{"compound": "Rh(111) with no preadsorbed species", "system": "band of the skeletal bend at CH bonded to two C and Rh (the 2nd highest in wavenumber of 3 such; 2 modes per cell) at the reacting site before the step C5H5* + H* → CpH (earlier: CpH dissociates at a bond to H), computational cell 1.0 nm² in area", "method": "rev-vdW-DF2", "remark": "not checked against measurements", "infrared intensity per cell for polarization perpendicular to the surface [km/mol]": 0.0}
{"compound": "Ru(0001) with a (2×2) O adlayer at quarter-monolayer coverage in hcp hollows", "system": "band of the C-H stretch of CH3 bonded to Al and Ru (the lower in wavenumber of 2 such; one mode per cell) at the reacting site after the step AlMe3 → AlMe2* + Me*, computational cell 1.0 nm² in area", "method": "rev-vdW-DF2", "remark": "not checked against measurements; the product may have lower forms", "infrared intensity per cell for polarization perpendicular to the surface [km/mol]": 1.4}
{"compound": "β-Si₃N₄(0001) with surface densities of 6.0 nm⁻² for NH₂ and 6.0 nm⁻² for NH", "system": "band of the symmetric N-H stretch of weakly hydrogen-bonded NH2 bonded to Hf and Si (one mode per cell) at the reacting site before the step N-HfCl2(NH2)* + NH3 → N-HfCl(NH2)2* + HCl (earlier: HfCl4 binds at N-H and loses Cl as HCl, then NH3 replaces the grafted group's Cl with NH2, releasing HCl), computational cell 1.5 nm² in area", "method": "DFT (PBEsol)", "remark": "not checked against measurements", "infrared intensity per cell for polarization perpendicular to the surface [km/mol]": 0.6}
{"compound": "adsorbate-free (0001) surface of the α polymorph of Al₂O₃", "system": "band of the symmetric Mo-F stretch of F bonded to Mo (mixed with the Al-O stretch of O bonded to three Al and Mo; one mode per cell) at the reacting site after the step MoF6 → MoF5* + F*, computational cell 1.4 nm² in area", "method": "DFT (PBEsol)", "remark": "not checked against measurements; the product may have lower forms; less sure, as it couples to atoms that were held; rough, from few k-points", "IIR per cell (in-plane, x + y) [km/mol]": 82}